DFT results

- CuAu4 [I4/mmm], neutral Au_Cu center, 25-atom cell, Au-rich: HSE06 (remark: doubtful: it includes the strain energy of another functional's geometry) ΔE_f 0.18 eV
- ZnZr4O2 [P2_1/m], neutral V_Zr center (3-fold site), 28-atom cell, from the pure elements: PET-OMat-S (machine-learned potential) ΔE_f 1.12 eV
- PdMgSrSi2 [I-4m2], neutral Pd_Mg center, 25-atom cell, from the pure elements: WC (remark: doubtful: it includes the strain energy of another functional's geometry) ΔE_f -0.75 eV
- Ir3RuO8 [R-3], neutral V_O center (next to 2 Ir and 1 Ru), 24-atom cell, from the pure elements: vdW-DF2 (remark: doubtful: it includes the strain energy of another functional's geometry) ΔE_f 3.29 eV
- SnSi5CGe5 [Pmm2], neutral C_Sn center, 48-atom cell, from the pure elements: PET-MAD-S 1.6 (machine-learned potential) ΔE_f 1.60 eV
- LaAsS [Pnma], neutral As_S center, 48-atom cell, from the pure elements: HSE06 (remark: doubtful: it includes the strain energy of another functional's geometry) ΔE_f 2.91 eV
- Mo3Zr2Si4 [P2_1/c], neutral Mo_Zr center, 36-atom cell, from the pure elements: r2SCAN+SOC (remark: doubtful: it includes the strain energy of another functional's geometry) ΔE_f 2.48 eV
- CoTaSi [Pnma], neutral Co_Ta center, 24-atom cell, from the pure elements: PBEsol ΔE_f 2.09 eV
- FeBaP [P4/nmm], neutral V_Fe center, 24-atom cell, from the pure elements: SevenNet-0 (machine-learned potential) (remark: doubtful: it relaxed to a cell whose proportions differ from the given one's by over 8%) ΔE_f 0.43 eV
- Ba7Bi3O2 [I4/mmm], neutral O vacancy, 24-atom cell, from the pure elements: LDA (remark: doubtful: it includes the strain energy of another functional's geometry) ΔE_f 6.90 eV
- Mo2S3Se [Pmc21], neutral Se-on-S antisite (site 2 of 3), 24-atom cell, from the pure elements: HSE06+D3(BJ) (remark: doubtful: it includes the strain energy of another functional's geometry) ΔE_f 0.41 eV
- Ba2Zn4InGe3 [P-4m2], neutral N interstitial, 30-atom cell, from the pure elements: r2SCAN ΔE_f 0.76 eV
- Ga4ZnIr3Ca2 [P-4m2], neutral Ga_Ir center (4-fold site), 30-atom cell, from the pure elements: r2SCAN ΔE_f 0.29 eV
- Pd2LaBaAs2 [P-3m1], neutral V_La center, 24-atom cell, from the pure elements: BEEF-vdW (remark: doubtful: it includes the strain energy of another functional's geometry) ΔE_f 5.07 eV
- AuPd4Pt3 [C2/m], neutral Au_Pt center (next to 8 Pd and 4 Pt), 32-atom cell, from the pure elements: r2SCAN+SOC (remark: doubtful: it includes the strain energy of another functional's geometry) ΔE_f 0.02 eV
- Sn2GeS3Se3 [P3m1], neutral Ge-on-Sn antisite (site 2 of 2), 36-atom cell, from the pure elements: MS-PBEl (remark: doubtful: it includes the strain energy of another functional's geometry) ΔE_f 0.55 eV
- Al2SrTe4 [Cccm], neutral V_Te center (site 2 of 2), 28-atom cell, from the pure elements: r2SCAN+D3(BJ) ΔE_f 3.01 eV
- ZnCu8Mg3 [Cm], neutral Zn_Cu center (site 2 of 6), 36-atom cell, from the pure elements: PET-OMat-S (machine-learned potential) ΔE_f -0.22 eV
- Zr5Hf2C7 [R-3m], neutral V_Hf center, 42-atom cell, from the pure elements: PBEsol ΔE_f 9.78 eV
- Pb2ZrTiO6 [Cm], neutral O vacancy (next to 1 Pb, 1 Ti and 1 Zr), 40-atom cell, from the pure elements: PBEsol ΔE_f 4.97 eV
- Mn3WO6 [R3], neutral O vacancy (site 2 of 2), 40-atom cell, from the pure elements: HSE06 ΔE_f 5.08 eV
- Mo3Cu4Al4 [Cm], neutral Al-on-Mo antisite (site 3 of 3), 33-atom cell, from the pure elements: r2SCAN+D3(BJ) ΔE_f -0.34 eV
- ZnLa3O [Imma], neutral V_La center (13-fold site), 30-atom cell, from the pure elements: r2SCAN+rVV10 (remark: doubtful: a label or description may not fit the structure that was computed) ΔE_f 1.33 eV
- Cu2Pt2La3Ge4 [Immm], neutral V_La center (14-fold site), 33-atom cell, from the pure elements: PBEsol ΔE_f 4.21 eV